First-principles data

With ωB97X-D3(BJ), we obtain for gaseous GeH3(CF3)⁻ (doublet, anion of: (trifluoromethyl)germane) (remark: the ion is at best metastable) a largest H-Ge-H angle of 103 degrees.